Computed values

formula; symmetry; case; theory; electron affinity (EA) [eV]
Ca2NbN3; C2/c; (001) slab, 10.5 Å slab; vdW-DF3-opt2; 2.27
Tl2PdHgCl6; C2/m; (100) slab, 10.3 Å slab; rSCAN; 4.44
KHSe3; P-1; (100) slab, 18.9 Å slab; DFT-PBEsol; 3.86
Lu2Ge2O7 (lutetium pyrogermanate); C2/m; (110) slab, 16.1 Å slab; DFT-PBEsol; 3.39